First-principles data

Pt adatoms on a Pt(111) slab, 1.29 nm² cell by rev-vdW-DF2 (remark: not checked against measurements) -> E_f per adsorbate at 0.8 nm⁻² (average, referenced to bulk Pt) 1.16 eV, E_f per adsorbate at 14.8 nm⁻² (average, referenced to bulk Pt) 0.03 eV, E_f per adsorbate at 16.3 nm⁻² (average, referenced to bulk Pt) 0.02 eV
atomic C adlayer on Rh(111), 1.01 nm² cell by optB88-vdW//rev-vdW-DF2 -> mean formation energy per adsorbate at 1.0 per nm², against CH4(g) and H2(g) 1.47 eV, mean formation energy per adsorbate at 4.0 per nm², against CH4(g) and H2(g) 1.58 eV, mean formation energy per adsorbate at 6.0 per nm², against CH4(g) and H2(g) 1.76 eV, mean formation energy per adsorbate at 7.9 per nm², against CH4(g) and H2(g) 1.93 eV, mean formation energy per adsorbate at 8.9 per nm², against CH4(g) and H2(g) 2.10 eV, mean formation energy per adsorbate at 9.9 per nm², against CH4(g) and H2(g) 2.25 eV
an adlayer of atomic H on Ni-terminated δ-Ni2Si(100) (axes b < a < c), 1.05 nm² cell by optB88-vdW//rev-vdW-DF2 (remark: not checked against measurements; at best metastable in rev-vdW-DF2) -> integral formation energy per adsorbate at 15.3 nm⁻², referred to gaseous H2 -0.06 eV
an adlayer of CH3O on Al-terminated θ-CuAl2(001), 1.46 nm² cell by optB88-vdW//rev-vdW-DF2 (remark: not checked against measurements; the surface itself rearranges) -> adlayer formation energy per adsorbate at 5.5 nm⁻², from CH4(g), H2O(g) and H2(g) -0.55 eV, adlayer formation energy per adsorbate at 8.2 nm⁻², from CH4(g), H2O(g) and H2(g) -0.56 eV
adsorbed layer of atomic hydrogen on TiSi2(131) (C54 phase, Si/Ti-terminated, cell axes a < b < c), 1.11 nm² cell by rev-vdW-DF2 (remark: not checked against measurements) -> integral formation energy per adsorbate at 0.9 nm⁻², referred to gaseous H2 -0.24 eV, integral formation energy per adsorbate at 2.7 nm⁻², referred to gaseous H2 -0.22 eV, integral formation energy per adsorbate at 5.4 nm⁻², referred to gaseous H2 -0.19 eV, integral formation energy per adsorbate at 8.1 nm⁻², referred to gaseous H2 -0.19 eV, integral formation energy per adsorbate at 10.9 nm⁻², referred to gaseous H2 -0.19 eV, integral formation energy per adsorbate at 13.6 nm⁻², referred to gaseous H2 -0.18 eV
Ir adatoms on an Ir(111) slab, 1.03 nm² cell by RPBE//rev-vdW-DF2 (remark: not checked against measurements; lies above a mixture of thinner and denser layers in rev-vdW-DF2) -> E_f per adsorbate at 3.9 nm⁻² (average, referenced to bulk Ir) 0.99 eV, E_f per adsorbate at 5.8 nm⁻² (average, referenced to bulk Ir) 0.84 eV, E_f per adsorbate at 7.8 nm⁻² (average, referenced to bulk Ir) 0.61 eV, E_f per adsorbate at 9.7 nm⁻² (average, referenced to bulk Ir) 0.48 eV, E_f per adsorbate at 11.6 nm⁻² (average, referenced to bulk Ir) 0.31 eV, E_f per adsorbate at 13.6 nm⁻² (average, referenced to bulk Ir) 0.18 eV
OH adsorbed on Co/Si-terminated CoSi2(110), 1.21 nm² cell by r2SCAN+rVV10//rev-vdW-DF2 (remark: not checked against measurements; the surface itself rearranges) -> mean formation energy per adsorbate at 9.9 per nm², against H2O(g) and H2(g) -1.10 eV, mean formation energy per adsorbate at 11.5 per nm², against H2O(g) and H2(g) -1.05 eV
CH adsorbed on Ru(10-15), 1.35 nm² cell by RPBE//rev-vdW-DF2 -> mean formation energy per adsorbate at 13.3 per nm², against CH4(g) and H2(g) 1.38 eV, mean formation energy per adsorbate at 14.8 per nm², against CH4(g) and H2(g) 1.55 eV
adlayer of MeCp on Al/Sc-terminated Al3Sc(111), 2.03 nm² cell by rev-vdW-DF2 (remark: not checked against measurements) -> mean formation energy per adsorbate at 0.5 per nm², against CH4(g) and H2(g) 4.85 eV, mean formation energy per adsorbate at 1.0 per nm², against CH4(g) and H2(g) 4.90 eV, mean formation energy per adsorbate at 1.5 per nm², against CH4(g) and H2(g) 4.95 eV, mean formation energy per adsorbate at 2.0 per nm², against CH4(g) and H2(g) 5.02 eV
an adlayer of atomic C on Ni/Si-terminated NiSi(010) (axes b < a < c), 1.16 nm² cell by optB88-vdW//rev-vdW-DF2 (remark: not checked against measurements; the surface itself rearranges) -> mean formation energy per adsorbate at 8.7 per nm², against CH4(g) and H2(g) 2.28 eV, mean formation energy per adsorbate at 10.4 per nm², against CH4(g) and H2(g) 2.36 eV, mean formation energy per adsorbate at 11.3 per nm², against CH4(g) and H2(g) 2.43 eV
layer of adsorbed (CH3)3CN on Mo/Si-terminated tetragonal MoSi2(110), 1.61 nm² cell by r2SCAN+rVV10//rev-vdW-DF2 (remark: not checked against measurements; a forced packing, past saturation) -> adlayer formation energy per adsorbate at 3.7 nm⁻², from CH4(g), NH3(g) and H2(g) 2.51 eV
SiCl adsorbed on Mo(110), 1.12 nm² cell by r2SCAN+rVV10//rev-vdW-DF2 (remark: the surface itself rearranges; at best metastable in rev-vdW-DF2; a forced packing, past saturation) -> adlayer formation energy per adsorbate at 14.3 nm⁻², from SiH4(g), HCl(g) and H2(g) -0.79 eV
overlayer of OH on Al-terminated Al3Ti(110), 1.4 nm² cell by r2SCAN+rVV10//rev-vdW-DF2 (remark: not checked against measurements; the surface itself rearranges; at best metastable in rev-vdW-DF2; may be far too high, as forms that rebuild the surface were set aside) -> mean formation energy per adsorbate at 17.1 per nm², against H2O(g) and H2(g) -1.38 eV
layer of atomic carbon adsorbed on the nitrogen-terminated (10-11) face of ε-TaN, 1.12 nm² cell by rev-vdW-DF2 (remark: not checked against measurements; lies above a mixture of thinner and denser layers in rev-vdW-DF2) -> mean formation energy per adsorbate at 4.5 per nm², against CH4(g) and H2(g) 2.24 eV, mean formation energy per adsorbate at 5.4 per nm², against CH4(g) and H2(g) 2.41 eV
adsorbed O atoms on the Si-terminated PtSi(011) facet (b < a < c setting), 1.58 nm² cell by optB88-vdW//rev-vdW-DF2 (remark: not checked against measurements; the surface itself rearranges; lies above a mixture of thinner and denser layers in rev-vdW-DF2; may be far too high, as forms that rebuild the surface were set aside) -> integral formation energy per adsorbate at 10.1 nm⁻², referred to gaseous O2 -2.94 eV
O adlayer on the Si-terminated TaSi2(10-12) surface, 1.53 nm² cell by optB88-vdW//rev-vdW-DF2 (remark: not checked against measurements; the surface itself rearranges; lies above a mixture of thinner and denser layers in rev-vdW-DF2) -> integral formation energy per adsorbate at 5.9 nm⁻², referred to gaseous O2 -3.89 eV, integral formation energy per adsorbate at 7.9 nm⁻², referred to gaseous O2 -3.86 eV, integral formation energy per adsorbate at 9.8 nm⁻², referred to gaseous O2 -3.88 eV, integral formation energy per adsorbate at 11.8 nm⁻², referred to gaseous O2 -3.84 eV, integral formation energy per adsorbate at 18.3 nm⁻², referred to gaseous O2 -3.80 eV
CH3C(ads) layer on TiSi(210) (Si-term., b < c < a), 0.97 nm² cell by optB88-vdW//rev-vdW-DF2 (remark: not checked against measurements) -> mean formation energy per adsorbate at 1.0 per nm², against CH4(g) and H2(g) 1.66 eV, mean formation energy per adsorbate at 2.1 per nm², against CH4(g) and H2(g) 1.66 eV, mean formation energy per adsorbate at 3.1 per nm², against CH4(g) and H2(g) 1.65 eV, mean formation energy per adsorbate at 4.1 per nm², against CH4(g) and H2(g) 1.65 eV, mean formation energy per adsorbate at 5.1 per nm², against CH4(g) and H2(g) 1.77 eV, mean formation energy per adsorbate at 6.2 per nm², against CH4(g) and H2(g) 1.86 eV
an adlayer of CH on Co/Si-terminated CoSi(100), 1.17 nm² cell by r2SCAN+rVV10//rev-vdW-DF2 (remark: not checked against measurements; lies above a mixture of thinner and denser layers in rev-vdW-DF2; the slab's lower magnetic state isn't used) -> mean formation energy per adsorbate at 8.5 per nm², against CH4(g) and H2(g) 1.81 eV
an adlayer of CHC on Al/Co-terminated CoAl(110), 0.91 nm² cell by RPBE//rev-vdW-DF2 (remark: not checked against measurements) -> mean formation energy per adsorbate at 1.1 per nm², against CH4(g) and H2(g) 3.15 eV, mean formation energy per adsorbate at 4.4 per nm², against CH4(g) and H2(g) 3.01 eV, mean formation energy per adsorbate at 5.5 per nm², against CH4(g) and H2(g) 3.25 eV, mean formation energy per adsorbate at 6.6 per nm², against CH4(g) and H2(g) 3.43 eV, mean formation energy per adsorbate at 7.7 per nm², against CH4(g) and H2(g) 3.74 eV, mean formation energy per adsorbate at 8.8 per nm², against CH4(g) and H2(g) 4.03 eV
adlayer of WCp on Si-terminated tetragonal WSi2(112), 1.66 nm² cell by r2SCAN+rVV10//rev-vdW-DF2 (remark: not checked against measurements; a forced packing, past saturation) -> adlayer formation energy per adsorbate at 4.8/nm², with bulk W, gaseous CH4 and gaseous H2 as reference states 5.70 eV
CN adsorbed on Ni(111), 0.85 nm² cell by r2SCAN+rVV10//rev-vdW-DF2 (remark: not checked against measurements; the surface itself rearranges) -> adlayer formation energy per adsorbate at 5.9 nm⁻², from CH4(g), NH3(g) and H2(g) 2.34 eV, adlayer formation energy per adsorbate at 7.1 nm⁻², from CH4(g), NH3(g) and H2(g) 2.51 eV
CN adlayer on Si-terminated MnP-type RhSi(011) (b < a < c), 1.58 nm² cell by rev-vdW-DF2 (remark: not checked against measurements; the surface itself rearranges; at best metastable in rev-vdW-DF2; may be far too high, as forms that rebuild the surface were set aside) -> adlayer formation energy per adsorbate at 12.6 nm⁻², from CH4(g), NH3(g) and H2(g) 3.30 eV
H adlayer on the Si-terminated Mo3Si(110) surface, 1.35 nm² cell by optB88-vdW//rev-vdW-DF2 (remark: not checked against measurements) -> integral formation energy per adsorbate at 0.7 nm⁻², referred to gaseous H2 -0.10 eV, integral formation energy per adsorbate at 14.8 nm⁻², referred to gaseous H2 -0.11 eV, integral formation energy per adsorbate at 17.7 nm⁻², referred to gaseous H2 -0.12 eV
an adlayer of Cp on Si-terminated HfSi(210) (axes b < c < a), 2.14 nm² cell by rev-vdW-DF2 (remark: not checked against measurements) -> mean formation energy per adsorbate at 0.5 per nm², against CH4(g) and H2(g) 4.40 eV, mean formation energy per adsorbate at 0.9 per nm², against CH4(g) and H2(g) 4.40 eV, mean formation energy per adsorbate at 1.4 per nm², against CH4(g) and H2(g) 4.41 eV, mean formation energy per adsorbate at 1.9 per nm², against CH4(g) and H2(g) 4.42 eV, mean formation energy per adsorbate at 2.3 per nm², against CH4(g) and H2(g) 4.50 eV, mean formation energy per adsorbate at 2.8 per nm², against CH4(g) and H2(g) 4.56 eV